Calculated properties

Crystal & Symmetry & System & Method & Remark & Result \\
\hline
Si-Si scission by NH2O⁻(aq) (Si model cluster: SiH(SiH3)(OH)-SiH3) & - & explicit solvation by 3 further H2O, 1 mol dm⁻³ etchant, by an associative mechanism & PBE0-D3(BJ)/SMD//B3LYP-D4 & this method missed its lab check & activation free energy at 25 °C (largest rise from the reactants or any earlier minimum) 42.0 kJ/mol; base-10 logarithm of the per-bond Eyring rate in s⁻¹ at 25 °C and an etchant concentration of 1 mol L⁻¹ 5.4 \\
reaction Rh(EtCp)(CO)2* → Rh(CO)2* + (EtCp)* on Rh(111) precovered with 7.6 CO per nm² & - & surface cell area 1.57 nm² & rev-vdW-DF2 & this method missed its lab check on clean surfaces' barriers; only an estimate, as no saddle converged & reaction barrier measured from the adsorbed reactant 2.97 eV; change in transition-state energy from the clean surface, with both energies relative to the gas 3.07 eV \\
BN & F-43m, #216 & C_B-v_B associate, charge 0, spin 1, about Cs symmetry, nucleus: C with 4 N at 1.40 to 1.53 Å, part of the defect, 4.04 Å from the atom with the most spin & r²SCAN on HSE06 geometries & - & integrated spin magnetization in the atom's Voronoi volume 0.000 electrons \\
Hf & P63/mmc & dissolved Be & RPBE on r²SCAN geometries & the same calculation in r2SCAN missed its lab check on differences between solutes & equilibrium Ea for diffusion via vacancies, from the ground-state site 3.05 eV \\
Ir & Fm-3m, #225 & cleavage through a sheet of interstitial H in the (111) plane, H coverage 7.82 atoms nm⁻² or 1 per 2 primitive 1×1 cells of the plane, no net cell charge, cut through a 2.22 Å interlayer gap, H embedded in the bulk before separation & DFT-r2SCAN & estimated from the stress that remains & dilation normal to the plane of the sheet 0.09 Å \\
Ti & P63/mmc, #194 & free-standing 0.23 nm thick (0001) film, 1-atomic-layer slab & PBEsol on rescaled r²SCAN geometries & this method missed its lab check on elements' work functions & Φ 4.15 eV \\
N substituting for O near the a-Al2O3/a-InGa3Zn2O8 interface & - & z = 0.2 Å into amorphous InGa3Zn2O8, with z = 0 at interface 1 & DFT-HSE06 & one site in one model; a nearby site is lower; a lower state of another sort isn't counted; includes a wider rearrangement of the stack; this method missed its lab check & E(+3/+2) − EV, with EV of amorphous InGa3Zn2O8 1.76 eV \\
dissociation of adsorbed RuF5 into RuF4* and F* on the Ru/Si-terminated (110) surface of CsCl-type RuSi at an extra Si precoverage of 14.4 nm⁻² & - & surface cell area 0.97 nm² & harmonic transition-state theory on optB88-vdW//rev-vdW-DF2 & the same calculation in rev-vdW-DF2 missed its lab check on clean surfaces' barriers; an adsorbed state may be short-lived; it may split as it lands; no saddle was found on the path; may be too fast, as any rise to the separated fragments isn't counted; further bonds break past the saddle & log10(k1/s⁻¹), forward step, T = 200 °C 13.0; log10(k1/s⁻¹), forward step, T = 300 °C 13.1; log10(k1/s⁻¹), forward step, T = 400 °C 13.1 \\
non-crystalline In-Zn oxide of metal composition In:Zn = 2:1 & - & Zn atom (bonded to 4 O; 3.86 Å from the defect) at an O vacancy (charge 0; the missing O was bonded to 3 In; nearest metals In at 1.3 Å, In at 1.7 Å, In at 3.4 Å, Zn at 3.5 Å and In at 3.5 Å) & LAK on r²SCAN geometries & such values missed their lab check; a learned potential made the glass; the structure isn't a minimum in HSE06; it may ionize in a larger cell; includes a lasting rearrangement of the glass & ⁶⁷Zn NMR quadrupolar coupling parameter C_Q 17.5 MHz \\
initially bare rutile SnO2(110), after replacing 2.3 O per nm² by S & - & 1.29 nm² surface cell & r²SCAN+rVV10 & sensitive to the slab's thickness & change in the vacuum level from the unmodified surface, with potentials aligned deep in the slab 0.10 eV \\
La–K co-substituted BaZrO3 perovskite, 1 La + 1 K on Ba sites in a 8-f.u. cell & - & stress-free P-4m2 cell, most stable atomic arrangement found & HSE06 on r²SCAN+rVV10 geometries & not checked against measurements & theoretical Eg 4.9 eV \\
Ge & Fd-3m, #227 & Te on Ge's site at the extrinsic stacking fault on (111), net charge 0 e & PBEsol on rescaled r²SCAN geometries (VASP) & not checked against measurements; the reference site may not be converged; a lower structure may be missing & segregation energy at the site closest to the fault plane (negative = bound) -0.155 eV; segregation energy on the site near the fault that is lowest in r2SCAN but not in this method, negative if bound -0.151 eV \\
amorphous mixed oxide of indium, gallium and zinc in the atomic proportions 1:4:1 & - & Ga atom (bonded to 4 O; to 5 O without the defect; 2.57 Å from the defect) at an O vacancy (charge 0; the missing O was bonded to 1 In and 2 Ga; nearest metals Ga at 1.8 Å, In at 1.8 Å, Ga at 2.6 Å, Ga at 3.3 Å and Ga at 3.3 Å) & DFT-r2SCAN & not checked against measurements; a learned potential made the glass; with the core hole its sign may differ & initial-state contribution to the Ga 1s binding energy shift from the average over Ga atoms in the defect-free film -0.20 eV; Ga 1s BE shift (initial state only, same atom, defective minus pristine) 0.14 eV \\
amorphous InGaZnO4 of low density (4.75 g/cm³) & - & O atom (bonded to 2 In and 1 Zn; 3.82 Å from the defect) at interstitial H (charge -1; as a hydroxyl; nearest metals In at 2.5 Å, Zn at 2.7 Å, Zn at 2.7 Å, In at 3.6 Å and Ga at 3.6 Å) & DFT-r2SCAN & not checked against measurements; a learned potential made the glass; metals trap two of the electrons, and in HSE06 such forms are almost never as stable as charge +1; without the cell's charged background, about 0.2 eV higher per unit of positive charge; with the core hole its sign may differ & initial-state contribution to the O 1s binding energy shift from the average over O atoms in the defect-free film -0.45 eV; O 1s BE shift (initial state only, same atom, defective minus pristine) -0.14 eV \\
amorphous mixed oxide of indium, gallium and zinc in the atomic proportions 3:1:1 & - & O atom (bonded to 3 In and 1 Zn; 3.24 Å from the defect) at an O vacancy with one H 3.9 Å away (charge +1; as H on metal; the missing O was bonded to 1 In and 3 Zn; the metals nearest to the vacant site are Zn at 2.0 Å, Zn at 2.1 Å, Zn at 2.4 Å, In at 2.5 Å and In at 3.0 Å) & DFT-r2SCAN & such values missed their lab check; a learned potential made the glass & ¹⁷O quadrupole coupling C_Q (eQV_zz/h) -2.06 MHz; electric field gradient asymmetry parameter 0.31 \\
non-crystalline In-Zn oxide of metal composition In:Zn = 5:1 & - & O atom (bonded to 3 In; 3.07 Å from the defect) at an O vacancy holding one H (charge -1; as H on metal; the missing O was bonded to 4 In; nearest metals In at 2.0 Å, In at 2.2 Å, In at 2.3 Å, In at 2.4 Å and Zn at 3.3 Å) & HSE06 on r²SCAN geometries & such values missed their lab check; a learned potential made the glass; it may ionize in a larger cell; metals trap two of the electrons, and in HSE06 such forms are almost never as stable as charge +1 & ¹⁷O quadrupole coupling C_Q (eQV_zz/h) 4.95 MHz \\
YAl3N4 & Cm, #8 & Sc_Al center, alloy with ordered site occupancy, 2a crystallographic site with 4 adjacent nitrogen atoms, 1.95 Å away on average, μi set to the energy per atom of each pure element & r²SCAN with HSE06 band edges & not checked against measurements & formation energy ΔEf with the Fermi level at the center of the bandgap -0.96 eV; ground-state defect charge for EF − EV = Eg/2 0.00 e \\
a 3-atom W cluster on hydroxylated monoclinic HfO2(-111), with 2.3 terminal OH and 2.3 bridging OH per nm² & - & lowest heaped or upright form & r²SCAN+rVV10 & - & shortest intracluster W–W distance 2.22 Å; shortest distance to a surface O atom 2.09 Å; Q_Bader of the cluster 0.67 e; cluster net spin magnetic moment from Hirshfeld analysis 0.0 μ_B; adhesion energy relative to the free cluster frozen in its supported geometry (positive = bound) 5.01 eV \\
monoclinic As2Se3 & P21/c & Bi on Se's site, on the 4e site with 2 As neighbours at a mean 2.45 Å & DD-RSH-CAM & - & nearest-neighbour distance dNN of Bi (neighbour: As), charge -1 2.75 Å; displacement of Bi from the lattice site in charge state -1 0.49 Å \\
N on Si's site with added H near the interface of SiO2 on Si(001) (model 2) & - & 8.3 Å into the Si from interface 1 & DFT-HSE06 & one site in one model & spin-only total magnetic moment of the supercell, charge state +1 1 μ_B; Hirshfeld spin population of the most spin-polarized atom, Si, charge state +1 0.43 μ_B \\
rocksalt PbSe & - & Zn_Pb center & DFT-HSE06 & this method missed its lab check & only stable charge state 0.00 e \\
aqueous [Mo(C2O4)(H2O)4]⁺ ion & - & octahedral, quartet, ligand bound by 2 carboxyl O; ligand, in any protonation state: oxalate & B3LYP-D4/C-PCM with no outer waters & - & O–H bond length for the most positively charged H 0.973 Å; zero-point vibrational energy (ZPVE) 329.6 kJ/mol; coordination number of Mo 6 \\
amorphous Ga-Zn oxide (Ga:Zn = 1:2) & - & O atom (bonded to 1 Ga and 2 Zn; 3.22 Å from the defect) at an O vacancy holding one H (charge +1; as H on metal; the missing O was bonded to 1 Ga and 3 Zn; nearest metals Zn at 1.8 Å, Zn at 1.9 Å, Zn at 2.8 Å, Ga at 3.0 Å and Zn at 3.2 Å) & DFT-r2SCAN & not checked against measurements; a learned potential made the glass; includes a lasting rearrangement of the glass; without the cell's charged background, about 0.2 eV higher per unit of positive charge; with the core hole its sign may differ & initial-state contribution to the O 1s binding energy shift from the average over O atoms in the defect-free film -0.23 eV; O 1s BE shift (initial state only, same atom, defective minus pristine) 0.06 eV \\
step AlCl* → Al* + Cl* on the Al/Rh-terminated RhAl(110) surface with an O precoverage of 8.9 nm⁻² & - & surface cell area 1.01 nm² & optB88-vdW//rev-vdW-DF2 & the same calculation in rev-vdW-DF2 missed its lab check on clean surfaces' barriers; the surface itself rearranges; the saddle has no imaginary mode on a rigid slab; the layer rearranges into a higher form than its reference, and a lower one may exist; may include a further rebuilding of the surface & reverse Ea relative to isolated adsorbed products 0.94 eV \\